DFT results

| compound | space group | system | theory | result |
|---|---|---|---|---|
| SnPt2Y2 | P4/mbm, No. 127 | - | LDA | DOS within ~0.2 eV of EF 0.508 states/eV per atom |
| L12 Pd3V | - | - | r2SCAN+SOC | DOS within ~0.2 eV of EF 1.186 states/eV per atom; maximum spin magnetic moment on a single atom 1.689 μ_B; maximum magnitude of the site-projected orbital moment 0.023 μ_B |
| In2Pt(3 1 1) slab | Fm-3m, No. 225 | 3.8-Å-thick slab | PBEsol | DOS within ~0.2 eV of EF 0.744 states/eV per atom |
| Ga4CuIr2Sr(11-20) slab | R-3m, No. 166 | 6.3-Å-thick slab | PBEsol | DOS within ~0.2 eV of EF 0.548 states/eV per atom |